Calculated properties

dangling bond on a silicon atom with two Si and one O nearest neighbors, in the vicinity of the Al2O3/Si(001) interface, 0.6 Å into the Si from interface 2, the lower (001) face of Si against Al2O3, total charge 0, reaction: Si• + HCl → Si-Cl + H by r2SCAN+rVV10 (remark: one path at one site in one model; the released atom ends up bonded, not free; an end point may not be fully relaxed; the path dips below its end; not checked against measurements) => energy of the final state relative to the neutral dangling bond alone and HCl in the gas -0.84 eV
dangling bond on a silicon atom with two Si and one O nearest neighbors, in the vicinity of the HfSiO4/Si(001) interface, 0.7 Å into the Si from interface 1, the upper (001) face of Si against HfSiO4, total charge 0, reaction: among the atoms of Si• + HCl, a step that breaks O-Hf and O-H and forms Si-H and Si-Cl by HISS (remark: one path at one site in one model; not checked against measurements) => energy of the final state relative to the neutral dangling bond alone and HCl in the gas -0.01 eV